crystal; symmetry; system; theory; E_surf [J/m²]
LaCuOSe(100) slab; P4/nmm, tetragonal; 4.1 Å film; PBE; 0.57
IrNiGe2(100) slab; Pmn2_1, orthorhombic; 5.4 Å film; MACE-MPA-0 (machine-learned potential); 1.42